Simulation summary

## trigonal Au₂Ag (space group P3̄m1), neutral Vac(Ag) center, 27-atom cell, Ag-rich
PBEsol results
formation energy E_f: 0.93 eV

## Janus SnSSe (space group P3m1), sheet, 3 layers
PBE+D3(BJ) results
mean NN distance: 2.639 Å
distance between the outermost atomic planes: 14.91 Å
avg. interlayer spacing: 5.920 Å

## orthorhombic FeCoNi₂B₂ (space group Fmm2)
MACE-MPA-0 (machine-learned potential) results
formation enthalpy: -0.26 eV/atom

## trigonal AuAg₂ (0001) (space group P3̄m1), 14.5 Å film
EAM (force field) results
surface energy γ: 0.78 J/m2

## tetragonal ordered Ca₀.₅Sr₀.₅O₂ (100) (space group I422), 12.1 Å film
PBEsol results
mean NN distance: 1.814 Å
geometric slab thickness excluding atomic radii: 10.40 Å
closest atom–atom distance: 1.486 Å

## monoclinic ordered Ge₀.₁Si₀.₉ (space group Cm), neutral Ge(Si) center (site 2 of 9), 30-atom cell, Ge-rich
revTPSS results
remark: doubtful: it includes the strain energy of another functional's geometry
formation energy E_f: 0.07 eV

## α-Ti (0001), 9.3 Å film
LDA results
remark: doubtful: it includes the strain energy of another functional's geometry
surface energy γ: 2.15 J/m2
measured: Ti (P63/mmc): mean surface energy 1.7 J/m²

## trigonal TaW₃S₄Se₄ (space group P3m1), neutral Vac(S) center (site 3 of 4), 36-atom cell, from the pure elements
PBEsol results
remark: doubtful: it includes the strain energy of another functional's geometry
formation energy E_f: 3.79 eV

## monoclinic CrF₂ (space group P2₁/c), Sb(Cr) center, under -1.2% of biaxial strain in the (100) plane, 1 in 12
vdW-DF results
remark: doubtful
calculated widest band gap in the vicinity of the Fermi level: 0.441 eV
calculated energy separation between the highest filled and lowest empty states: 0.441 eV

## CeOs4P12 (space group Im-3), Ge substituting for P, 1 in 24
MACE-MPA-0 (machine-learned potential) results
energy of substitution: 1.07 eV

## hexagonal HgSn₃ (0001) (space group P6₃/mmc), 8.2 Å film
r2SCAN results
remark: doubtful: it includes the strain energy of another functional's geometry
surface energy γ: 0.29 J/m2

## trigonal ordered HfSe₁.₅Te₀.₅ (space group P3m1), I(Se) center (site 2 of 3), 1 in 12
PBE+D3(BJ) results
density of states N(E) averaged over approximately EF ± 0.4 eV: 0.252 states/eV per atom

## hexagonal AlCo (112̄0) (space group P6̄m2), 6.8 Å film
PBEsol results
density of states N(E) averaged over approximately EF ± 0.2 eV: 0.949 states/eV per atom
DOS spin polarization near EF: -31.64 %
maximum local spin moment: 1.013 μ_B

## 2H-WTe2 (space group P63/mmc), sheet, 2 layers
PBE+rVV10L results
cleavage energy Ecl: 0.35 J/m2

## Co2FeSi (space group Fm-3m), (110) surface, 6.0 Å film
PBE results
density of states N(E) averaged over approximately EF ± 0.2 eV: 0.769 states/eV per atom
DOS spin polarization near EF: -24.51 %
maximum local spin moment: 2.910 μ_B

## CdHg4Se5 (space group I-4m2)
PBE results
a-axis length: 4.430 Å
c-axis length: 31.17 Å
density: 7.111 g/cm^3
mean NN distance: 2.706 Å
closest atom–atom distance: 2.691 Å

## Rh2O3(II)-type Al₂O₃, neutral Liᵢ center, 40-atom cell, O-rich
PBE results
formation energy E_f: 5.45 eV

## cubic diamond (C), (111) face, 16.4 Å film, hydrogen-capped
r2SCAN results
remark: doubtful: it includes the strain energy of another functional's geometry
excess energy per unit surface area vs. the bulk and free H₂ molecules: -0.951 J/m2

## tetragonal SrCu₂S₂ (space group I4/mmm)
PBEsol results
a-axis length: 3.734 Å
c-axis length: 12.28 Å
density: 5.410 g/cm^3
mean NN distance: 2.512 Å
closest atom–atom distance: 2.367 Å

## Co2NiSi6 (space group P-3m1)
r2SCAN results
a-axis length: 3.760 Å
c-axis length: 9.263 Å
density: 5.052 g/cm^3
mean NN distance: 2.284 Å
closest atom–atom distance: 2.264 Å

## rhombohedral ordered Sn₀.₂₅Si₀.₇₅ (112̄0) (space group R3m), 4.1 Å film, hydrogen-capped
PBEsol results
ionization energy: 4.99 eV

## hexagonal SnWTe₄ (space group P6̄m2)
LDA results
density of states N(E) averaged over approximately EF ± 0.4 eV: 0.371 states/eV per atom

## cubic TiGa₃ (111) (space group Pm3̄m), 4.5 Å film
LDA results
remark: doubtful: it includes the strain energy of another functional's geometry
surface energy γ: 1.23 J/m2

## monoclinic HfO₂ (010) (space group P2₁/c), 5.2 Å film
HSE06 results
calculated bandgap: 3.10 eV
measured: bulk HfO2 (monoclinic, P21/c): band gap 5.8 eV